[PBEsol] Mn4NiC2As in P-6m2: net magnetization = 1.0 μB per atom